We ran HSE06-D3(BJ) on r2SCAN+rVV10 geometries on one O2 molecule on defect-free suspended single-layer InSe (remark: r2SCAN+rVV10 missed its lab check on the few such cases measured; the molecule can also react with the sheet) and found that its adsorption energy E_ads in the physisorbed state (negative when bound) is -0.100 eV.
We ran DD-r2SCAN on the W_In–V_Ga complex in InGaZnO4 (space group No. 10) (with its cations ordered, on the In site with 6 O neighbours at a mean 2.19 Å, net spin 2 μB at charge +2 and 1 μB at charge +1) (remark: such values missed their lab check) and found that its vertical photoluminescence energy for electron capture at charge +2 is 1.38 eV, its vertical defect-to-conduction-band transition energy, initial charge +1 is 3.78 eV, its vertical photoluminescence energy for hole capture at charge +1 is 0.30 eV and its E_abs for hole photoemission to the valence band from q = +2 (vertical) is 2.70 eV.
When gaseous Pt(CO)2(NCMe) (name: (acetonitrile)dicarbonylplatinum) is calculated with G0W0@ωB97X-D3(BJ)//ωB97X-D3(BJ) (remark: not checked against measurements), the vertical ionization energy from occupied level 13 (counted from the HOMO, degenerate levels as one) is 19.3 eV, the vertical ionization energy from occupied level 14 (counted from the HOMO, degenerate levels as one) is 19.5 eV, the vertical ionization energy from occupied level 15 (counted from the HOMO, degenerate levels as one) is 24.4 eV, the vertical ionization energy from occupied level 16 (counted from the HOMO, degenerate levels as one) is 28.3 eV and the vertical ionization energy from occupied level 17 (counted from the HOMO, degenerate levels as one) is 35.2 eV.
We ran a mean-field microkinetic model on rev-vdW-DF2 (worse than guessing on published processes) on thermal ALD of NiSi on Ni/Si-terminated NiSi(010) (axes b < a < c) from NiCl2, then SiCl4, then H2 (doses: 10 Pa for 2 s then 100 Pa for 10 s then 100 Pa for 10 s, with 5 s purges) (remark: this model missed its lab check; growth may be false or begin too cold, as the functionals may put it too far downhill; growth from the precursor alone may be false; saturation is unsure, as dense layers rebuild the surface; by-products leave only because the model's crowding weakens their binding; unlimited, CVD-like growth from an endless supply of gas, off the film's composition, with solid NiCl2 favoured; growth may be false, as a reactant would probably just condense) and found that its net number of Ni atoms deposited per unit area per cycle at 200 °C is 2.4 atoms/nm² and its net number of Si atoms deposited per unit area per cycle at 200 °C is 0.00 atoms/nm².